crystal & case & theory & mean Bader charge ⟨q_Br⟩ of its bonding partners before the recoil [e] & mean Bader charge ⟨q_Hf⟩ of its bonding partners before the recoil [e] & mean Bader charge ⟨q_O⟩ of its bonding partners before the recoil [e] \\
\hline
monoclinic-phase HfO$_2$ ($\bar{1}$11), bare prior to replacing O with 2 Br (3.1 per square nanometre) & recoil ejection of HfBr from the surface, kick along the outward surface normal applied to HfBr as a unit, bridging ligands included, 4 Hf-O, 1 Hf-Br and 1 Br-Hf surface bonds, Hf 2.50 Å beneath the topmost atom, 1.31 nm² supercell, T = 0 K & DFT-r2SCAN & -0.64 & 2.58 & -1.30 \\